When monoclinic Zn$_{2}$InAl$_{3}$O$_{8}$ in #8 (-4.5% equibiaxial strain in (100), other strain components zero) is calculated with PBE+D3(BJ), the mean electron effective mass is 0.33 m_e.
We ran DFT (PBEsol) on rhombohedral Hf$_{2}$WTi$_{2}$C$_{5}$ in #160 (+0.75% uniaxial strain parallel to [1-100]) and found that its density of states within about 0.2 eV of the Fermi level is 0.236 states/eV per atom, its energy relative to the unstrained cell is 0.880 meV/atom and its uniaxial stress, positive in tension is 3.555 GPa.
When SnSi3Ge4 in P-43m (-2.25% biaxial strain in the (111) plane, other dimensions held) is calculated with DFT-LDA, the theoretical smallest direct gap is 0.256 eV.
When rhombohedral FeAu$_{2}$Ni$_{4}$ in #166 is calculated with EAM (force field), the bulk modulus is 131 GPa.
When NbVO5 in Cm (-1.2% biaxial strain in the (001) plane) is calculated with RPBE (remark: doubtful), the hole mass (harmonic mean over directions) is 2.328 m_e.
When Zr3TiO8 in C222 is calculated with DFT (PBEsol), the density is 4.610 g/cm³, the mean distance to the nearest neighbour is 2.008 Å, the lattice constant a is 5.568 Å, the lattice constant b is 10.43 Å, the lattice constant c is 5.577 Å and the mean distance from the Zr site to its 6 nearest neighbours is 2.086 Å.
We ran DFT (PBEsol) on rhombohedral CdInAlO$_{4}$ in #160 (+1.5% isotropic strain within the (0001) plane) and found that its energy relative to the unstrained cell is 3.438 meV/atom and its mean in-plane stress, positive in tension is 3.126 GPa.
When trigonal SnSi$_{4}$C$_{5}$ in #156 (+0.5% isotropic strain within the (11-20) plane) is calculated with MACE-MPA-0+D3(BJ) (machine-learned potential), the lowest optical phonon at the zone centre (negative if imaginary) is 93.57 cm⁻¹.